First-principles data

Compound & Case & Functional & Energy of mixing from BiSbTe3 and BiSbSe3 as such sheets [meV/atom] \\
\hline
ordered BiSbTe$_{2.5}$Se$_{0.5}$ & atomically thin sheet & PET-OMat-S (machine-learned potential) & 12.46 \\